Simulation summary

## F-substituted a-HfO2 that started with 6.7 OH per nm², with 5.0 F per nm² replacing OH, recoil ejection of HfF from the surface, kick along the outward normal to the group HfF as a whole, which has 3 Hf-O and 2 Hf-F bonds to the surface and whose Hf lies 1.91 Å below the highest atom, 1.19 nm² cell at 0 K, one trajectory after a recoil of 17.33 eV
r2SCAN molecular dynamics results
remark: a learned potential made the glass
gain in potential energy (at 170.8 fs): 12.26 eV
gain in potential energy (at 218.8 fs): 12.48 eV

## Si(100)-(2×1):H with one H per dimer Si atom, one impact of a neutral 15 eV Ar atom, incident along the normal, aimed at a point 0.1 Å from the middle of the widest gap between the top atoms, on a line that passes 1.91 Å from Si 1.2 Å below the top and 0.15 Å from Si 2.5 Å below the top, slab at 0 K, depths below the host's highest atom, negative above it
r2SCAN molecular dynamics results
remark: one trajectory, not a mean
gain in potential energy (at 490.3 fs): 3.67 eV
gain in potential energy (at 532.1 fs): 5.59 eV

## bare Mo(110) surface, one impact of a neutral 25 eV He atom, incident along the normal, aimed at a point 0.1 Å from the highest Mo atom, on a line that passes 0.10 Å from Mo at the top and 1.47 Å from Mo 2.1 Å below the top, slab at 0 K, depths below the host's highest atom, negative above it
r2SCAN molecular dynamics results
remark: one trajectory, not a mean
gain in potential energy (at 0.4 fs): 0.02 eV
gain in potential energy (at 2.2 fs): 0.08 eV
gain in potential energy (at 4.1 fs): 0.23 eV
gain in potential energy (at 6 fs): 2.21 eV
gain in potential energy (at 8.5 fs): 23.87 eV
gain in potential energy (at 9.6 fs): 10.51 eV